{"formula": "chlorinated monoclinic HfO2(-111), with 2.3 terminal Cl and 6.9 bridging Cl per nm²", "case": "recoil ejection of Cl from the surface, outward normal impulse on an outermost chlorine atom bound to 1 surface hafnium atom, recoil energy 5.187 eV, one trajectory in a 1.31 nm² simulation cell at 0 K", "xc": "r2SCAN molecular dynamics", "remark": "the fragment may still share charge with the slab where its flight was stopped", "Cl kinetic energy perpendicular to the surface at 9.99 fs [eV]": 4.43, "Cl kinetic energy perpendicular to the surface at 21.66 fs [eV]": 3.32, "Cl kinetic energy perpendicular to the surface at 35.19 fs [eV]": 2.43, "Cl kinetic energy perpendicular to the surface at 48.19 fs [eV]": 1.87, "Cl kinetic energy perpendicular to the surface at 65.8 fs [eV]": 1.43}